{"formula": "SrRuTeO6", "sg": "P312", "case": "F substituting for O, 1 in 18", "xc": "HSE06", "theoretical widest gap in the density of states around E_F [eV]": 1.414, "theoretical E_gap (HOMO-LUMO) [eV]": 1.414, "net spin magnetic moment per cell [μ_B]": 5, "maximum local spin moment [μ_B]": 1.228}
{"formula": "Al3Cu2NiIr2", "sg": "No. 35", "case": "neutral N at an interstitial site, 32-atom cell, from the pure elements", "xc": "r2SCAN+rVV10+SOC", "remark": "doubtful: it includes the strain energy of another functional's geometry", "energy of formation [eV]": 1.18}